Simulation summary

DFT (LDA) gives RaAs2O6 (space group P-31m, No. 162) an average electron effective mass of 0.39 m_0.
DFT-HSE06 gives CaSnN2 (space group I-42d, No. 122) an average electron effective mass of 0.26 m_0.
DFT-PBEsol predicts that MgGa2Se2Te2 (space group C2) has an average electron effective mass of 0.17 m_0.
DFT-PBEsol gives NaPtPS4 (space group I4/mcm, No. 140) an average electron effective mass of 0.54 m_0.
DFT-PBEsol predicts that Bi2CrAlO6 (space group R3) has an average electron effective mass of 0.45 m_0.
DFT-PBEsol predicts that RbCsAuBi (space group Ama2, No. 40) has an average electron effective mass of 0.21 m_0.
DFT-PBEsol gives ZnSnO3 (space group Amm2, No. 38) an average electron effective mass of 0.23 m_0.
DFT-PBEsol predicts that LaGa6AlN8 (space group P-42m, No. 111) has an average electron effective mass of 0.19 m_0.
DFT (LDA) gives Na2YInI6 (space group R3) an average electron effective mass of 0.93 m_0.
r2SCAN+D3(BJ) predicts that RbHgBiF6 (space group P312) (remark: doubtful) has an average electron effective mass of 5.77 m_0.
WC gives ordered Hf0.5Zr0.5RhSb (space group R3m, No. 160) an average electron effective mass of 1.63 m_0.
TASK gives SrSnS2 (space group R-3m, No. 166) an average electron effective mass of 0.35 m_0.
DFT-PBEsol predicts that SrBaNI (space group P-6m2, No. 187) has an average electron effective mass of 0.64 m_0.
DFT-r2SCAN gives Li4HF3 (space group Pm-3m, No. 221) an average electron effective mass of 1.23 m_0.
DFT-r2SCAN predicts that ordered CaHf0.5Zr0.5GeO5 (space group P-1, No. 2) has an average electron effective mass of 0.49 m_0.
DFT-r2SCAN gives ordered CsSnTe2.5S0.5 (space group P1, No. 1) an average electron effective mass of 0.69 m_0.